Simulation summary

Interstitial Mn in α-As2Te3 (C2/m) was studied in DD-RSH-CAM (remark: this charge state isn't settled), where its distance between Mn and its nearest neighbor Te in the +2 charge state equals 2.87 angstrom and its distance between Mn and its nearest neighbor As in the 0 charge state equals 2.54 angstrom.